Relaxed structures from a DFT study of Sn on Si's site at the C core of the Lomer edge dislocation in SiC (F-43m)

They can include metastable forms and reference structures, such as a clean host or a free molecule. Learned potentials proposed many of the starting structures, and made any amorphous part.

The defect in the dipole's cell (C280Si279Sn, charge -2), relaxed in r2SCAN:
560
Lattice="15.3561 -15.482 -1.5404 15.3562 15.482 1.5401 0 0 12.3218" pbc="T T T"
C 23.543 -3.795 -0.13
Si 15.325 -13.816 0
C 16.976 -12.724 0.001
C 13.927 -12.646 0
Si 15.754 -9.396 0.001
Si 18.833 -9.445 0.001
Si 12.741 -9.32 0
Si 9.729 -9.209 0
C 20.433 -8.358 0
C 14.279 -8.266 0
C 17.317 -8.307 0.001
C 8.187 -8.197 0
C 11.271 -8.21 0
Si 6.651 -5.163 0
Si 9.729 -5.162 0
Si 12.739 -5.072 0
Si 15.735 -4.99 0.001
Si 18.822 -4.953 0.001
Si 21.959 -4.91 -0.02
Si 25.124 -4.909 -0.021
C 8.189 -4.179 0
C 5.181 -4.06 0
C 11.198 -4.061 0
C 14.165 -3.908 0
C 17.214 -3.862 0.001
C 20.336 -3.792 0.002
C 26.752 -3.789 0.001
Si 7.043 -1.039 0
Si 9.341 -1.04 -0.001
Si 4.185 -0.675 0.001
Si 12.2 -0.676 0
Si 1.137 -0.58 0
Si 15.244 -0.581 0
Si 18.335 -0.513 -0.002
Si 28.753 -0.509 -0.003
Si 21.485 -0.329 -0.017
Si 25.598 -0.326 -0.018
C 15.081 -14.9 1.542
Si 14.082 -11.56 1.542
Si 17.13 -11.63 1.541
C 18.763 -10.563 1.542
C 15.669 -10.489 1.541
C 12.68 -10.375 1.541
Si 8.188 -7.185 1.541
Si 11.275 -7.188 1.54
Si 14.291 -7.196 1.541
Si 17.329 -7.192 1.542
Si 20.436 -7.204 1.541
Si 23.543 -7.209 1.54
C 6.641 -6.178 1.54
C 9.735 -6.179 1.54
C 12.779 -6.121 1.54
C 15.79 -6.085 1.541
C 18.868 -6.079 1.542
C 21.989 -6.042 1.541
Si 8.191 -3.175 1.54
Si 5.255 -3.017 1.54
Si 11.127 -3.017 1.54
Si 14.038 -2.821 1.541
Si 17.076 -2.756 1.542
Si 20.193 -2.657 1.542
Si 26.891 -2.658 1.54
Sn 23.54 -2.424 1.541
C 9.605 -2.051 1.54
C 6.776 -2.05 1.54
C 3.938 -1.758 1.541
C 12.444 -1.759 1.54
C 15.455 -1.669 1.54
C 18.525 -1.606 1.541
C 28.567 -1.603 1.54
C 21.576 -1.371 1.541
C 25.512 -1.371 1.54
Si 6.243 1.436 1.541
Si 10.143 1.434 1.539
Si 3.057 1.599 1.541
Si 13.323 1.598 1.539
Si 16.405 1.664 1.54
Si 19.419 1.768 1.541
Si 27.664 1.77 1.54
Si 22.251 2.084 1.541
Si 24.831 2.085 1.541
C 8.186 2.408 1.54
C 4.784 2.653 1.542
C 11.594 2.656 1.538
C 14.757 2.761 1.538
C 17.804 2.836 1.539
C 20.697 3.047 1.541
C 26.389 3.048 1.54
C 23.542 3.322 1.541
Si 6.624 5.941 1.54
Si 9.752 5.94 1.539
Si 12.898 6.036 1.538
Si 15.977 6.084 1.539
Si 18.989 6.16 1.54
Si 22 6.272 1.541
C 8.188 7.105 1.539
C 11.299 7.126 1.538
C 14.414 7.178 1.539
C 17.452 7.217 1.54
C 20.459 7.273 1.541
Si 18.997 10.409 1.54
Si 12.91 10.53 1.539
Si 16 10.491 1.539
C 14.521 11.623 1.54
C 17.57 11.576 1.54
Si 15.324 -13.816 3.082
C 16.975 -12.724 3.082
C 13.927 -12.645 3.084
Si 15.754 -9.396 3.082
Si 18.833 -9.445 3.082
Si 12.741 -9.32 3.081
Si 9.729 -9.209 3.081
C 20.432 -8.358 3.082
C 14.279 -8.266 3.081
C 17.317 -8.307 3.082
C 8.187 -8.197 3.081
C 11.271 -8.209 3.081
Si 6.651 -5.163 3.081
Si 9.729 -5.162 3.08
Si 12.739 -5.072 3.081
Si 15.735 -4.99 3.082
Si 18.822 -4.953 3.082
Si 21.959 -4.91 3.102
Si 25.124 -4.909 3.101
C 8.189 -4.179 3.08
C 5.18 -4.06 3.081
C 11.198 -4.061 3.08
C 14.166 -3.908 3.081
C 17.214 -3.862 3.081
C 20.336 -3.792 3.08
C 26.752 -3.789 3.079
Si 7.043 -1.039 3.08
Si 9.341 -1.04 3.08
Si 4.185 -0.675 3.081
Si 12.199 -0.675 3.08
Si 1.137 -0.58 3.081
Si 15.244 -0.581 3.081
Si 18.335 -0.512 3.085
Si 28.753 -0.509 3.083
Si 21.485 -0.328 3.1
Si 25.598 -0.327 3.099
C 5.902 0.376 3.081
C 10.479 0.375 3.079
C 2.807 0.516 3.082
C 13.574 0.517 3.079
C 16.655 0.581 3.081
C 19.731 0.694 3.092
C 27.358 0.696 3.092
C 22.717 1.068 3.083
C 24.369 1.069 3.083
Si 8.188 3.58 3.08
Si 4.912 3.762 3.082
Si 11.465 3.763 3.078
Si 14.601 3.852 3.079
Si 17.647 3.92 3.081
Si 20.603 4.097 3.082
Si 26.48 4.099 3.081
Si 23.542 4.286 3.082
C 6.597 4.78 3.081
C 9.777 4.78 3.079
C 12.968 4.921 3.078
C 16.061 4.996 3.079
C 19.05 5.107 3.081
C 22.011 5.268 3.081
C 25.074 5.268 3.081
Si 11.294 8.278 3.079
Si 14.403 8.289 3.079
Si 17.442 8.285 3.08
Si 20.458 8.293 3.081
C 9.743 9.442 3.08
C 12.864 9.407 3.08
C 15.944 9.4 3.08
C 18.954 9.363 3.081
Si 14.658 12.726 3.08
Si 17.7 12.661 3.08
C 16.283 13.815 3.081
C 23.544 -3.796 3.212
C 15.072 -14.903 4.621
Si 14.081 -11.56 4.623
Si 17.129 -11.631 4.622
C 18.762 -10.564 4.622
C 15.669 -10.488 4.622
C 12.679 -10.374 4.622
Si 8.188 -7.184 4.621
Si 11.275 -7.187 4.621
Si 14.291 -7.196 4.621
Si 17.329 -7.192 4.622
Si 20.432 -7.211 4.628
Si 23.543 -7.215 4.625
C 6.641 -6.178 4.621
C 9.735 -6.178 4.621
C 12.779 -6.12 4.621
C 15.79 -6.085 4.622
C 18.868 -6.079 4.623
C 21.978 -6.059 4.633
Si 8.191 -3.175 4.621
Si 5.253 -3.016 4.621
Si 11.13 -3.017 4.62
Si 14.044 -2.821 4.621
Si 17.095 -2.757 4.622
Si 20.249 -2.666 4.623
Si 26.835 -2.666 4.62
C 9.607 -2.051 4.62
C 6.775 -2.05 4.621
C 3.933 -1.758 4.621
C 12.448 -1.76 4.62
C 15.466 -1.671 4.62
C 18.558 -1.611 4.621
C 28.535 -1.608 4.62
C 21.762 -1.479 4.618
C 25.328 -1.476 4.617
Si 6.242 1.436 4.621
Si 10.144 1.434 4.62
Si 3.056 1.599 4.622
Si 13.325 1.598 4.62
Si 16.407 1.664 4.622
Si 19.419 1.768 4.629
Si 27.664 1.77 4.628
Si 22.251 2.085 4.624
Si 24.832 2.087 4.623
C 8.186 2.408 4.62
C 4.784 2.653 4.622
C 11.594 2.656 4.618
C 14.757 2.76 4.619
C 17.804 2.837 4.623
C 20.697 3.048 4.623
C 26.389 3.049 4.622
C 23.542 3.323 4.623
Si 6.624 5.941 4.621
Si 9.752 5.94 4.62
Si 12.899 6.036 4.619
Si 15.977 6.084 4.62
Si 18.989 6.16 4.621
Si 22 6.273 4.622
C 8.188 7.105 4.621
C 11.299 7.126 4.62
C 14.414 7.178 4.619
C 17.452 7.218 4.621
C 20.459 7.273 4.621
Si 18.997 10.409 4.621
Si 12.91 10.53 4.62
Si 16 10.491 4.621
C 14.521 11.623 4.62
C 17.57 11.576 4.621
Si 23.538 -2.557 4.654
Si 15.319 -13.818 6.161
C 16.973 -12.726 6.161
C 13.921 -12.65 6.161
Si 15.754 -9.396 6.162
Si 18.832 -9.447 6.163
Si 12.741 -9.319 6.161
Si 9.729 -9.208 6.161
C 20.43 -8.363 6.164
C 14.279 -8.266 6.162
C 17.317 -8.307 6.162
C 8.187 -8.196 6.162
C 11.271 -8.209 6.161
Si 6.65 -5.162 6.161
Si 9.729 -5.162 6.161
Si 12.74 -5.071 6.161
Si 15.737 -4.989 6.162
Si 18.824 -4.953 6.163
Si 21.963 -4.893 6.166
Si 25.119 -4.892 6.165
C 8.189 -4.179 6.161
C 5.18 -4.059 6.161
C 11.199 -4.061 6.161
C 14.168 -3.908 6.161
C 17.218 -3.862 6.162
C 20.34 -3.795 6.162
C 26.748 -3.792 6.161
C 23.542 -3.699 6.184
Si 7.043 -1.038 6.161
Si 9.342 -1.04 6.16
Si 4.182 -0.676 6.161
Si 12.203 -0.676 6.16
Si 1.129 -0.582 6.161
Si 15.252 -0.583 6.161
Si 18.352 -0.518 6.162
Si 28.736 -0.515 6.161
Si 21.546 -0.371 6.162
Si 25.538 -0.369 6.162
C 5.9 0.376 6.162
C 10.481 0.375 6.159
C 2.803 0.515 6.162
C 13.578 0.515 6.159
C 16.663 0.578 6.16
C 19.755 0.677 6.161
C 27.334 0.679 6.162
C 22.723 1.066 6.162
C 24.363 1.067 6.161
Si 8.188 3.579 6.161
Si 4.912 3.761 6.162
Si 11.466 3.762 6.159
Si 14.602 3.851 6.16
Si 17.648 3.919 6.162
Si 20.604 4.098 6.163
Si 26.48 4.1 6.162
Si 23.542 4.286 6.163
C 6.596 4.779 6.161
C 9.777 4.779 6.16
C 12.969 4.921 6.159
C 16.062 4.996 6.16
C 19.05 5.108 6.162
C 22.011 5.269 6.162
C 25.074 5.269 6.162
Si 11.297 8.27 6.166
Si 14.403 8.289 6.16
Si 17.442 8.285 6.161
Si 20.458 8.294 6.161
C 9.753 9.425 6.172
C 12.864 9.406 6.161
C 15.944 9.4 6.161
C 18.954 9.363 6.161
Si 14.639 12.725 6.161
Si 17.694 12.661 6.161
C 16.272 13.813 6.161
C 15.072 -14.903 7.702
Si 14.081 -11.56 7.7
Si 17.128 -11.631 7.701
C 18.761 -10.566 7.702
C 15.669 -10.489 7.701
C 12.679 -10.375 7.701
Si 8.188 -7.184 7.702
Si 11.275 -7.187 7.701
Si 14.292 -7.195 7.702
Si 17.33 -7.192 7.702
Si 20.435 -7.207 7.702
Si 23.543 -7.211 7.701
C 6.641 -6.178 7.702
C 9.736 -6.178 7.701
C 12.78 -6.12 7.701
C 15.791 -6.084 7.702
C 18.869 -6.079 7.703
C 21.987 -6.046 7.702
Si 8.191 -3.175 7.701
Si 5.253 -3.016 7.702
Si 11.13 -3.017 7.701
Si 14.046 -2.821 7.702
Si 17.099 -2.757 7.702
Si 20.254 -2.666 7.703
Si 26.83 -2.667 7.701
Si 23.538 -2.539 7.702
C 9.607 -2.051 7.701
C 6.775 -2.05 7.701
C 3.932 -1.759 7.702
C 12.45 -1.76 7.701
C 15.469 -1.671 7.701
C 18.564 -1.613 7.702
C 28.53 -1.61 7.701
C 21.774 -1.482 7.702
C 25.316 -1.48 7.701
Si 6.241 1.436 7.701
Si 10.145 1.433 7.7
Si 3.053 1.598 7.702
Si 13.327 1.597 7.699
Si 16.412 1.661 7.701
Si 19.43 1.758 7.701
Si 27.654 1.76 7.701
Si 22.251 2.082 7.702
Si 24.832 2.083 7.701
C 8.185 2.408 7.7
C 4.782 2.652 7.702
C 11.595 2.655 7.698
C 14.76 2.759 7.699
C 17.81 2.833 7.7
C 20.698 3.047 7.702
C 26.387 3.048 7.701
C 23.542 3.32 7.702
Si 6.623 5.939 7.703
Si 9.752 5.937 7.701
Si 12.9 6.034 7.701
Si 15.977 6.085 7.7
Si 18.989 6.161 7.702
Si 22 6.274 7.702
C 8.188 7.102 7.703
C 11.301 7.121 7.703
C 14.414 7.178 7.7
C 17.452 7.218 7.701
C 20.459 7.274 7.702
Si 18.996 10.41 7.702
Si 12.907 10.53 7.701
Si 15.998 10.492 7.701
C 14.517 11.623 7.701
C 17.568 11.576 7.701
Si 15.323 -13.816 9.24
C 16.975 -12.725 9.242
C 13.927 -12.645 9.239
Si 15.753 -9.396 9.241
Si 18.832 -9.447 9.241
Si 12.741 -9.32 9.241
Si 9.729 -9.209 9.241
C 20.43 -8.363 9.239
C 14.279 -8.266 9.242
C 17.317 -8.307 9.242
C 8.187 -8.197 9.242
C 11.271 -8.209 9.241
Si 6.65 -5.162 9.242
Si 9.729 -5.162 9.242
Si 12.74 -5.071 9.241
Si 15.737 -4.989 9.242
Si 18.824 -4.953 9.243
Si 21.964 -4.893 9.238
Si 25.119 -4.892 9.237
C 8.189 -4.179 9.241
C 5.18 -4.059 9.242
C 11.199 -4.061 9.241
C 14.168 -3.908 9.242
C 17.218 -3.862 9.242
C 20.34 -3.795 9.242
C 26.748 -3.792 9.241
C 23.543 -3.699 9.219
Si 7.043 -1.038 9.241
Si 9.342 -1.04 9.241
Si 4.182 -0.676 9.242
Si 12.203 -0.676 9.241
Si 1.129 -0.582 9.242
Si 15.252 -0.583 9.241
Si 18.352 -0.519 9.242
Si 28.736 -0.515 9.241
Si 21.546 -0.371 9.242
Si 25.538 -0.369 9.241
C 5.9 0.376 9.242
C 10.481 0.375 9.24
C 2.803 0.515 9.242
C 13.578 0.515 9.239
C 16.663 0.578 9.241
C 19.755 0.677 9.241
C 27.334 0.679 9.241
C 22.723 1.066 9.243
C 24.363 1.067 9.242
Si 8.188 3.578 9.241
Si 4.911 3.76 9.242
Si 11.466 3.761 9.239
Si 14.603 3.85 9.239
Si 17.648 3.919 9.239
Si 20.604 4.098 9.241
Si 26.48 4.1 9.24
Si 23.542 4.286 9.241
C 6.596 4.777 9.242
C 9.778 4.777 9.24
C 12.97 4.918 9.239
C 16.062 4.995 9.239
C 19.05 5.108 9.241
C 22.011 5.269 9.242
C 25.074 5.269 9.241
Si 11.295 8.275 9.24
Si 14.402 8.289 9.24
Si 17.441 8.286 9.241
Si 20.457 8.294 9.242
C 9.744 9.438 9.241
C 12.863 9.406 9.241
C 15.943 9.4 9.241
C 18.953 9.364 9.242
Si 14.635 12.725 9.241
Si 17.692 12.661 9.241
C 16.269 13.813 9.242
Si 23.538 -2.557 10.749
C 15.081 -14.9 10.781
Si 14.082 -11.56 10.781
Si 17.13 -11.63 10.782
C 18.763 -10.564 10.783
C 15.669 -10.489 10.782
C 12.68 -10.375 10.782
Si 8.188 -7.185 10.782
Si 11.275 -7.188 10.782
Si 14.291 -7.196 10.782
Si 17.329 -7.192 10.782
Si 20.432 -7.211 10.777
Si 23.543 -7.215 10.777
C 6.641 -6.178 10.782
C 9.735 -6.179 10.782
C 12.779 -6.121 10.782
C 15.79 -6.085 10.782
C 18.868 -6.08 10.782
C 21.979 -6.059 10.771
Si 8.191 -3.175 10.782
Si 5.253 -3.016 10.782
Si 11.13 -3.017 10.781
Si 14.044 -2.821 10.782
Si 17.095 -2.757 10.783
Si 20.249 -2.666 10.783
Si 26.835 -2.666 10.781
C 9.607 -2.051 10.781
C 6.775 -2.05 10.782
C 3.933 -1.758 10.782
C 12.448 -1.76 10.781
C 15.466 -1.671 10.782
C 18.558 -1.611 10.783
C 28.535 -1.608 10.782
C 21.762 -1.479 10.787
C 25.328 -1.476 10.786
Si 6.242 1.436 10.782
Si 10.144 1.433 10.78
Si 3.055 1.599 10.782
Si 13.325 1.597 10.78
Si 16.408 1.663 10.78
Si 19.419 1.768 10.774
Si 27.665 1.77 10.774
Si 22.251 2.085 10.78
Si 24.832 2.087 10.78
C 8.186 2.408 10.781
C 4.783 2.653 10.783
C 11.595 2.655 10.779
C 14.758 2.76 10.779
C 17.804 2.837 10.778
C 20.697 3.048 10.781
C 26.389 3.049 10.78
C 23.542 3.323 10.781
Si 6.623 5.939 10.781
Si 9.753 5.937 10.779
Si 12.9 6.034 10.778
Si 15.977 6.084 10.78
Si 18.989 6.16 10.781
Si 22 6.273 10.782
C 8.188 7.102 10.779
C 11.301 7.121 10.777
C 14.415 7.178 10.78
C 17.452 7.217 10.781
C 20.459 7.273 10.782
Si 18.996 10.41 10.782
Si 12.907 10.53 10.781
Si 15.998 10.492 10.781
C 14.517 11.623 10.782
C 17.568 11.576 10.782
C 5.902 0.376 12.323
C 10.479 0.375 12.321
C 2.807 0.516 12.323
C 13.575 0.516 12.32
C 16.655 0.581 12.32
C 19.731 0.694 12.311
C 27.358 0.696 12.311
C 22.717 1.068 12.321
C 24.369 1.069 12.321
Si 8.188 3.58 12.321
Si 4.912 3.762 12.323
Si 11.465 3.763 12.319
Si 14.602 3.852 12.32
Si 17.647 3.919 12.32
Si 20.604 4.097 12.322
Si 26.48 4.099 12.321
Si 23.542 4.286 12.322
C 6.597 4.78 12.322
C 9.777 4.779 12.32
C 12.968 4.921 12.319
C 16.061 4.995 12.32
C 19.05 5.107 12.322
C 22.011 5.268 12.322
C 25.074 5.268 12.322
Si 11.298 8.27 12.315
Si 14.403 8.289 12.32
Si 17.442 8.285 12.321
Si 20.458 8.293 12.322
C 9.753 9.425 12.309
C 12.864 9.406 12.32
C 15.944 9.4 12.321
C 18.954 9.363 12.322
Si 14.639 12.725 12.322
Si 17.694 12.661 12.322
C 16.272 13.814 12.322
